Simulation summary

According to r2SCAN+rVV10, F adsorbed on clean Au(111), coverage 1.1 nm⁻² (0.87 nm² cell) (remark: from a provisional projection) has a mean ICOHP of the intact back bonds to Au before the modification (surface Au bonded to 1 F of the added atoms) of -0.68 eV and a mean ICOHP of the intact back bonds to Au after the modification (surface Au bonded to 1 F of the added atoms) of -0.63 eV.